First-principles data

We ran DFT (LDA) on Ta₂NbSi₆ in C222, no. 21 (+3% biaxial strain in the (001) plane, other dimensions held) and found that its theoretical energy gap is 0.00 eV.